Computed values

PET-OMat-S (machine-learned potential) run on ZrLi2Rb2Te4 (C2), neutral antisite Li on the Zr sublattice, 36-atom cell, chemical potentials of the pure elements finished: formation energy = 2.20 eV
PET-OMat-S (machine-learned potential) run on Cu2ZnSnSe2Te2 (Fmm2), neutral Zn-on-Cu antisite, 32-atom cell, from the pure elements finished: formation energy = -0.41 eV
N12 run on CaCs2Se2 (C2/c), neutral Ca vacancy, 30-atom cell, chemical potentials of the pure elements (remark: doubtful: it includes the strain energy of another functional's geometry) finished: formation energy = 5.06 eV
DFT (PBEsol) run on SnInAg14 (P4/mmm), neutral Ag vacancy (site 1 of 5), 32-atom cell, chemical potentials of the pure elements finished: formation energy = 0.98 eV
MACE-MPA-0 (machine-learned potential) run on Ga9Cu2Y3 (C2/m), neutral Ga vacancy (6-fold site), 28-atom cell, chemical potentials of the pure elements finished: formation energy = 0.89 eV
DFT (PBEsol) run on Al2Zr3HfC2 (P3m1), neutral interstitial Al, 32-atom cell, chemical potentials of the pure elements finished: formation energy = -0.80 eV
rVV10 run on rhombohedral BN, neutral interstitial B, 64-atom supercell, B-rich conditions finished: formation energy = 5.91 eV
DFT-LDA run on GaAl3As4 (Cm), neutral As interstitial, 32-atom cell, from the pure elements (remark: doubtful: it includes the strain energy of another functional's geometry) finished: formation energy = 3.08 eV
r2SCAN meta-GGA run on Bi3Mg4 (I-43d), neutral antisite Mg on the Bi sublattice, 28-atom supercell, Bi-rich conditions finished: formation energy = 0.94 eV
r2SCAN meta-GGA run on Pb3Zn2S2Te3 (Cm), neutral Pb-on-Te antisite (site 3 of 3), 30-atom cell, from the pure elements finished: formation energy = 1.94 eV
MACE-MPA-0 (machine-learned potential) run on BaIrPtGa2 (P4/nmm), neutral Ga-on-Ir antisite, 30-atom cell, from the pure elements finished: formation energy = 0.35 eV
r2SCAN+rVV10 run on PtBa6S5 (C2/m), neutral S vacancy (site 3 of 3), 36-atom cell, chemical potentials of the pure elements (remark: doubtful: it includes the strain energy of another functional's geometry) finished: formation energy = 5.18 eV
r2SCAN meta-GGA run on Ga4CuPd3Y2 (P-4m2), neutral Pd vacancy (4-fold site), 30-atom cell, chemical potentials of the pure elements finished: formation energy = 1.48 eV
DFT (PBEsol) run on IrTi2CaO8 (Cmmm), neutral interstitial O, 24-atom cell, chemical potentials of the pure elements finished: formation energy = 1.00 eV
DFT (PBEsol) run on HfRu2In (P4/mmm), neutral Hf vacancy, 32-atom cell, from the pure elements finished: formation energy = 5.40 eV
r2SCAN meta-GGA run on La3Sr3Si4 (C2), neutral Sr vacancy (12-fold site), 30-atom cell, chemical potentials of the pure elements finished: formation energy = 1.75 eV
r2SCAN meta-GGA run on InCu4Mn (P63mc), neutral antisite Cu on the Mn sublattice, 36-atom cell, chemical potentials of the pure elements finished: formation energy = 0.73 eV
MS-PBEl run on RhPtAl2 (Cmmm), neutral Al-on-Pt antisite, 32-atom cell, from the pure elements (remark: doubtful: it includes the strain energy of another functional's geometry) finished: formation energy = 2.34 eV
r2SCAN meta-GGA run on Sn2Ge5C (Pm), neutral Ge vacancy (site 4 of 5), 32-atom cell, chemical potentials of the pure elements (remark: doubtful: a label or description may not fit the structure that was computed) finished: formation energy = 0.46 eV
HSE06 hybrid DFT run on Al2Cu3Y (P6/mmm), neutral interstitial Y, 54-atom cell, chemical potentials of the pure elements (remark: doubtful: it includes the strain energy of another functional's geometry) finished: formation energy = 1.91 eV
r2SCAN meta-GGA run on AlFeMnNb (F-43m), neutral antisite Al on the Fe sublattice, 32-atom cell, chemical potentials of the pure elements (remark: doubtful) finished: formation energy = 0.07 eV
HSE06 hybrid DFT run on AlB6N7 (C2), neutral N vacancy (site 3 of 4), 56-atom cell, chemical potentials of the pure elements finished: formation energy = 7.62 eV
r2SCAN+D4 run on In4As3Sb (Pmm2), neutral In vacancy (next to 3 As and 1 Sb), 32-atom cell, from the pure elements (remark: doubtful: the k-mesh, or the interpolation on it, may be too coarse) finished: formation energy = 3.11 eV
r2SCAN meta-GGA run on Y8Ge5Te (I-4), neutral Y-on-Ge antisite (site 1 of 2), 28-atom cell, from the pure elements finished: formation energy = 4.88 eV